At the DFT-r2SCAN level, Zr₂Fe₂Ni₅ [C2/m, no. 12] shows a minimum site-exchange energy of two unlike atoms of 0.23 eV.
According to DFT-r2SCAN, ZrSiPo [P4/nmm, no. 129] has a minimum site-exchange energy of two unlike atoms of 2.75 eV.
According to DFT-r2SCAN, Dy4Hg [I4/mmm] has a minimum site-exchange energy of two unlike atoms of 1.22 eV.
According to DFT-r2SCAN, Y₂SnSe [Cmcm, no. 63] (elements: metals) has a minimum site-exchange energy of two unlike atoms of 4.31 eV.